compound; symmetry; theory; result
RhPd3Si2; Pn-3m, no. 224; DFT-r2SCAN; "surface energy weighted by Wulff facet area fractions 1.50 J/m²; dominant facet family's share of the equilibrium crystal shape (ECS) area 63 %; flatness of the equilibrium crystal shape 1; elongation of the Wulff shape 1; sphericity of the Wulff shape 0.93; energy of formation for a particle 5 nanometres in size -0.544 eV per atom"
Ho2MgRu2Si3; Cmcm, no. 63; DFT-r2SCAN; average volume per atom 18 Å³ per atom
bismuth oxide (Bi2O3); Pa-3, no. 205; DFT-r2SCAN; "surface energy weighted by Wulff facet area fractions 0.24 J/m²; flatness of the equilibrium crystal shape 1; elongation of the Wulff shape 1; sphericity of the Wulff shape 0.93; energy of formation for a particle 5 nanometres in size -1.220 eV per atom"
GdSiPN4; I-4, no. 82; an estimate of Ce³⁺'s light (r2SCAN+U ΔSCF and a learned potential's force constants, scaled to measurement); estimated Ce³⁺ 5d→4f emission energy 2.84 eV